First-principles data

Formula	Space group	Case	Theory	Remark	Result
Hf1 Mn4 V1	F-43m	-	PBEsol+DMFT	-	long-time d-shell moment in the paramagnet (maximum over sites) 0.635 Bohr magnetons; largest unscreened (instantaneous) d-shell local moment 2.090 Bohr magnetons
Hg1 K2 P2 Rb2	R-3m	point defect S_P, substitution level 1/8	HSE06	doubtful	net magnetic moment of the simulation cell (spin only) 1 Bohr magnetons